Simulation summary

Mo2SSe3 (space group P-6m2, No. 187)
functional: PBE+D3(BJ)
electron band mass: 0.67 m_e